First-principles data

trigonal Mg₂Sc₂Sn₂O₉ in P3c1 by HSE06 → enthalpy of formation -2.65 eV/atom
monoclinic Rb₄Y₂CdHfO₈ in C2/m, (201̄) surface by band alignment in G0W0 (on r2SCAN's bands) (remark: about 2.6 eV less on a face of like energy) → G0W0 ionization potential of the most stable surface 4.95 eV, EA (G0W0) -0.09 eV
hexagonal Ta₆Au₅C₄ in P6₃/mmc, (0001) surface by r²SCAN → r2SCAN molecular adsorption energy of H₂O -0.33 eV
tetragonal Ba₆Hf₄O₁₃ in P4/mmm by r²SCAN → elastic shear modulus 69 GPa, tensile modulus 174 GPa
tetragonal WPtAg in P4/nmm by PBEsol → enthalpy of formation -0.13 eV/atom
tetragonal Ni₈Pt₈B in I4/mmm by r²SCAN → enthalpy of formation -0.12 eV/atom
monoclinic La₂Os₃B₅ in C2 by r2SCAN+rVV10 → enthalpy of formation -0.29 eV/atom
orthorhombic Ta₃Mo₃S₂ in Amm2 by r2SCAN+rVV10 → enthalpy of formation -0.35 eV/atom
trigonal CrOF in P3̄ by the RPA on formation and cohesion (on r2SCAN's orbitals) → atomisation energy per atom within the random phase approximation (RPA) 4.76 eV/atom
CaYZn4 in Imm2, (121) surface by r²SCAN → surface formation energy 1.04 J/m^2
orthorhombic CsScO₂ in Pna2₁ by r²SCAN → ρ 4.14 g/cm³, energy above the convex hull of competing phases -20 meV per atom, atomisation energy per atom 5.52 eV/atom
antifluorite Rh₂As, (331) surface by r²SCAN → surface formation energy 1.69 J/m^2
SeO2 in Pbcm by G0W0 from r2SCAN (with r2SCAN's spin-orbit coupling added) → calculated lowest direct G₀W₀ quasiparticle gap including SOC 5.70 eV, calculated E_g,dir − E_g (G0W0+SOC) 0.38 eV
cubic Mg₃V₂O₈ in P4₃32, (100) surface by r²SCAN → surface formation energy 0.97 J/m^2
tetragonal TaNi₁₃Pd₂Al₄ in P4/m by r²SCAN → maximum magnetic moment on an individual atom 0.29 μ_B, saturation magnetic polarisation J_s 0.12 T, magnitude of the spin polarisation P at the Fermi energy 76 %, energy gain of the FM state over the most stable alternative spin configuration 9 meV per magnetic atom
monoclinic SrGe in P2₁/c by r²SCAN → magnetization M 0.00 μ_B/atom
CaMnO3 in Pnma by r2SCAN+U → ρ 4.61 g/cm³, energy above the convex hull of competing phases 12 meV per atom
cubic CsRbNaTlF₆ in F4̄3m by HSE06 → calculated band gap 5.67 eV
tetragonal Ba₈As₂S₅ in I4/mmm, v_S× defect, S-rich chemical potentials by r2SCAN+rVV10 → E_form 4.07 eV
MgSnI4 in P21/m by r²SCAN → K_0 10 GPa
orthorhombic CoPt₂Sn₃Te₃ in Pca2₁ by r²SCAN → elastic shear modulus 50 GPa, tensile modulus 129 GPa
orthorhombic CuInSe₂ in Pbam by r2SCAN+rVV10 → ρ 5.75 g/cm³, energy above the convex hull of competing phases 17 meV per atom, atomisation energy per atom 3.57 eV/atom [experiment: CuInSe2 (I-42d): cohesive energy 3.239 eV per atom (heat of atomization); CuInSe2 (chalcopyrite, I-42d): density 5.65 g/cm³]
tetragonal AgMgBeAlTe₄ in I4̄ by r2SCAN+rVV10 → mean atomic volume 28.7 Å3/atom
ThTeS in P-62m by r²SCAN → K_0 87 GPa